r2SCAN gives Ca2RaO3 (space group P-3m1, #164) a r²SCAN adhesion energy per unit area on silver (111) of 0.36 J/m², a r2SCAN interface energy with Ag(111) of 0.94 J/m² and a wetting ratio with the silver (111) surface calculated using the r²SCAN meta-GGA of 0.20.
r2SCAN gives InZnAsTe (space group R3m, #160) a r²SCAN adhesion energy per unit area on silver (111) of 0.64 J/m² and a wetting ratio with the silver (111) surface calculated using the r²SCAN meta-GGA of 0.35.
r2SCAN predicts that Ba3In2O5Cl2 (space group I4/mmm) has a r²SCAN adhesion energy per unit area on silver (111) of 0.14 J/m², a r2SCAN interface energy with Ag(111) of 0.91 J/m² and a wetting ratio with the silver (111) surface calculated using the r²SCAN meta-GGA of 0.08.
r2SCAN predicts that LiGeS2 (space group P-1, #2) has a r²SCAN adhesion energy per unit area on silver (111) of 0.28 J/m², a r2SCAN interface energy with Ag(111) of 0.84 J/m² and a wetting ratio with the silver (111) surface calculated using the r²SCAN meta-GGA of 0.15.